Simulation summary

MACE-MPA-0 (machine-learned potential) predicts that NaLiCu2Se2 (P4mm, tetragonal) (+1.5% uniaxial deformation along [001]) has a volume per atom of 18.6 Å^3/atom.
GGA-PBEsol gives Hg2PCl (P3m1, trigonal) a volume per atom of 27.9 Å^3/atom.
r2SCAN+D3(BJ) predicts that TaNb2VO10 (Pm, monoclinic) (+0.75% uniaxial deformation along [100]) has a volume per atom of 11.9 Å^3/atom.
GGA-PBEsol gives ZrWSi (P-62m, hexagonal) a volume per atom of 16.4 Å^3/atom.